Computed values

Within HSE, V_O with added F near the a-La₂O₃/a-SiO₂ interface (1.8 Å into the a-La₂O₃ from interface 1) (remark: one site in one model; a metastable level; the glass itself may hold the carrier; includes a wider rearrangement of the stack; this method missed its lab check) is found to have a transition level above valence band of amorphous La2O3 (+2/+1) of 0.89 eV and a transition level above valence band of amorphous La2O3 (+1/0) of 4.34 eV.